DFT results

LAK on r2SCAN geometries predicts that Te-doped AlAs (F-43m, 3.4×10²⁰ cm⁻³, 1.56% of As sites substituted) (periodically repeated neutral dopants, lattice constants fixed at the undoped r2SCAN values, no SOC) (remark: the same calculation in HSE06 missed its lab check) has a calculated band-gap change ΔEg for jellium electron doping of the pure host to the same carrier concentration of 0.000 eV, an optical mass of the pristine host at the same free-electron density with compensating jellium of 0.404 m₀ and a bare plasma frequency ωp of the dopant-free host with equally many electrons in jellium of 1.08 eV.
LAK on r2SCAN geometries gives InAlP2 (P-4m2) doped with magnesium to 6.8×10²⁰ cm⁻³ (6.25% of the indium sites) (ordered alloy, neutral dopants in a periodic supercell, undoped r2SCAN lattice parameters, without SOC) (remark: the same calculation in HSE06 missed its lab check) a calculated carrier-induced bandgap shift at matched hole density (undoped host, uniform neutralising background) of 0.024 eV, an optical effective mass of the undoped host with the same number of holes in a jellium background of 0.705 m₀ and an unscreened plasma frequency ħω_p (undoped host, same hole density, compensating jellium) of 1.15 eV.
r2SCAN predicts that GaAlAs2 (P-4m2) doped with beryllium to 3.4×10²⁰ cm⁻³ (3.12% of the aluminum sites) (ordered alloy, neutral dopants in a periodic supercell, undoped r2SCAN lattice parameters, without SOC) (remark: the same calculation in HSE06 missed its lab check) has a calculated carrier-induced bandgap shift at matched hole density (undoped host, uniform neutralising background) of 0.007 eV, an optical band gap widening (undoped host, same hole concentration, jellium background) of 0.173 eV, an optical effective mass of the undoped host with the same number of holes in a jellium background of 0.469 m₀ and an unscreened plasma frequency ħω_p (undoped host, same hole density, compensating jellium) of 1.00 eV.
r2SCAN predicts that anatase TiO2:H (I41/amd) with H_O on 3.12% of O sites, 1.8×10²¹ cm⁻³ (periodically repeated neutral dopants, lattice constants fixed at the undoped r2SCAN values, no SOC) (remark: the same calculation in HSE06 missed its lab check) has a calculated band-gap change ΔEg for jellium electron doping of the pure host to the same carrier concentration of 0.085 eV, an optical mass of the pristine host at the same free-electron density with compensating jellium of 1.11 m₀ and a bare plasma frequency ωp of the dopant-free host with equally many electrons in jellium of 1.51 eV.
LAK on r2SCAN geometries predicts that InAlP2 (P-4m2) with Si on 6.25% of the Al sites (6.8×10²⁰ cm⁻³) (ordered alloy, periodic array of neutral dopants, at the undoped r2SCAN lattice, no spin-orbit coupling) (remark: the same calculation in HSE06 missed its lab check) has a calculated band-gap change ΔEg for jellium electron doping of the pure host to the same carrier concentration of 0.001 eV.
HSE06 on r2SCAN geometries predicts that Si-doped InSb (F-43m, 9.0×10²⁰ cm⁻³, 6.25% of Sb sites substituted) (non-SOC calculation, ordered array of charge-neutral dopants, undoped r2SCAN+rVV10 cell parameters) (remark: this method missed its lab check) has a calculated carrier-induced bandgap shift at matched hole density (undoped host, uniform neutralising background) of -0.018 eV, an optical band gap widening (undoped host, same hole concentration, jellium background) of 0.593 eV, an optical effective mass of the undoped host with the same number of holes in a jellium background of 0.394 m₀ and an unscreened plasma frequency ħω_p (undoped host, same hole density, compensating jellium) of 1.78 eV.
LAK on r2SCAN geometries predicts that cubic ZnS (F-43m) with Cl on 1.56% of the S sites (4.0×10²⁰ cm⁻³) (periodic array of neutral dopants, at the undoped r2SCAN lattice, no spin-orbit coupling) (remark: the same calculation in HSE06 missed its lab check) has a calculated band-gap change ΔEg for jellium electron doping of the pure host to the same carrier concentration of -0.001 eV, an absorption-edge upshift ΔE (undoped host + jellium, same electron concentration n) of 0.741 eV, an optical mass of the pristine host at the same free-electron density with compensating jellium of 0.375 m₀ and a bare plasma frequency ωp of the dopant-free host with equally many electrons in jellium of 1.21 eV.